Computed values

La3Ni7Cu2 (C2/m), (100) face, 4.1 Å thick film
functional: r²SCAN
remark: doubtful: the average over energy may be far from the value at the Fermi level itself, and can even change the other way
electronic density of states near the Fermi level (within about 0.2 eV): 0.795 states/eV per atom

VRu3 (Pm-3m), (111) surface, 10.8 Å film
functional: PBEsol
electronic density of states near the Fermi level (within about 0.2 eV): 1.221 states/eV per atom

MgZr3 (Pmmn), (001) face, 11.0 Å thick film
functional: r2SCAN+SOC
electronic density of states near the Fermi level (within about 0.2 eV): 0.878 states/eV per atom

InGeTe2 (R-3m), (11-20) surface, 4.3 Å film
functional: r²SCAN
electronic density of states near the Fermi level (within about 0.2 eV): 0.307 states/eV per atom

La2CuSi2 (C2/m)
functional: r²SCAN
electronic density of states near the Fermi level (within about 0.2 eV): 0.587 states/eV per atom

MgInSnBi (P4mm), (110) face, 7.3 Å thick film
functional: PBEsol
electronic density of states near the Fermi level (within about 0.2 eV): 0.566 states/eV per atom

MnAl4, (110) film, ≈9-Å-thick layer, film plane {210} in the underlying cubic frame
functional: PBEsol
electronic density of states near the Fermi level (within about 0.2 eV): 0.544 states/eV per atom
spin polarization ratio near the Fermi energy: 4.36 %
maximum atom-resolved spin moment: 1.926 Bohr magnetons

BaSrBiF2 (I4mm)
functional: PBEsol
electronic density of states near the Fermi level (within about 0.2 eV): 0.165 states/eV per atom

BaIrRh2In4 (R-3m)
functional: HSE06
electronic density of states near the Fermi level (within about 0.2 eV): 0.417 states/eV per atom

BaRh2Sb (R-3m), (10-10) face, 5.2 Å thick film
functional: EV93
electronic density of states near the Fermi level (within about 0.2 eV): 0.850 states/eV per atom

Y5Ru4Ga (P4/mmm), (110) face, 9.6 Å thick film
functional: PBEsol
remark: doubtful
electronic density of states near the Fermi level (within about 0.2 eV): 0.869 states/eV per atom

LaPdMnGe2 (I-4m2), (100) face, 8.5 Å thick film
functional: HISS
electronic density of states near the Fermi level (within about 0.2 eV): 0.307 states/eV per atom
spin polarization ratio near the Fermi energy: 53.96 %
maximum atom-resolved spin moment: 4.272 Bohr magnetons

Ir2ZnAl, (110) film, approximately 13 Å thick, with Cu on the outermost Ir sites
functional: PBEsol
remark: doubtful
electronic density of states near the Fermi level (within about 0.2 eV): 0.312 states/eV per atom

Mo4Cr3 (I4/mmm), (100) face, 7.5 Å thick film
functional: r2SCAN+rVV10
electronic density of states near the Fermi level (within about 0.2 eV): 0.952 states/eV per atom

Y6AsN2S2 (C2/m), (110) surface, 10.6 Å film
functional: HSE06
electronic density of states near the Fermi level (within about 0.2 eV): 0.315 states/eV per atom

Ba2Sr6Ca (C2/m), (100) face, 12.5 Å thick film
functional: PBEsol
remark: doubtful
electronic density of states near the Fermi level (within about 0.2 eV): 1.605 states/eV per atom

Ti2V4W3 (P-3m1)
functional: HSEsol
electronic density of states near the Fermi level (within about 0.2 eV): 1.154 states/eV per atom

ZrIn2Ga (I4/mmm), (100) face, 8.2 Å thick film
functional: r²SCAN
electronic density of states near the Fermi level (within about 0.2 eV): 0.720 states/eV per atom

Ti6SnSb2 (P-62m)
functional: HISS
electronic density of states near the Fermi level (within about 0.2 eV): 0.325 states/eV per atom

V2RhGa (I4/mmm), (100) surface, 10.3 Å film
functional: HSEsol
electronic density of states near the Fermi level (within about 0.2 eV): 0.503 states/eV per atom

Ti5C4O (Immm)
functional: PBEsol
electronic density of states near the Fermi level (within about 0.2 eV): 0.265 states/eV per atom

Zr2Ta3Ir (P63/mmc), (10-10) face, 9.5 Å thick film
functional: PBEsol
electronic density of states near the Fermi level (within about 0.2 eV): 1.160 states/eV per atom

BaZnGa (P63/mmc), (11-20) surface, 4.4 Å film
functional: r2SCAN+SOC
electronic density of states near the Fermi level (within about 0.2 eV): 1.178 states/eV per atom

Ca3Ga4Si2, (110) film, ca. 8 Å thick, in the ordered crystal's own setting, outermost Ca sites occupied by Y
functional: PBEsol
electronic density of states near the Fermi level (within about 0.2 eV): 0.369 states/eV per atom

In3Te (R-3m), (11-20) face, 4.1 Å thick film
functional: PBEsol
remark: doubtful
electronic density of states near the Fermi level (within about 0.2 eV): 0.353 states/eV per atom

NbMoAl6 (C2/m), (010) face, 5.8 Å thick film
functional: HSE06
electronic density of states near the Fermi level (within about 0.2 eV): 0.232 states/eV per atom
spin polarization ratio near the Fermi energy: -1.99 %
maximum atom-resolved spin moment: 0.124 Bohr magnetons

Sc2PdCu2, (110) film, ca. 12 Å thick, in the ordered crystal's own setting, outermost Cu sites occupied by Ag
functional: r²SCAN
electronic density of states near the Fermi level (within about 0.2 eV): 0.559 states/eV per atom

NbNi2Zn3 (P4/mmm), (101) face, 10.9 Å thick film
functional: LDA
electronic density of states near the Fermi level (within about 0.2 eV): 0.687 states/eV per atom

CeCoGe3 (I4mm)
functional: HSE06
electronic density of states near the Fermi level (within about 0.2 eV): 0.440 states/eV per atom

Ta3Mo (Pmma), (100) face, 9.2 Å thick film
functional: PBEsol
electronic density of states near the Fermi level (within about 0.2 eV): 1.053 states/eV per atom

W4AlSe8 (F-43m), (001) face, 10.1 Å thick film
functional: HSE06
electronic density of states near the Fermi level (within about 0.2 eV): 0.328 states/eV per atom

PdAuAl4, (101) film, slab thickness ca. 14 Å, Miller indices {111} in the underlying cubic lattice, Sn substitution at the outermost Al positions
functional: HISS
electronic density of states near the Fermi level (within about 0.2 eV): 0.370 states/eV per atom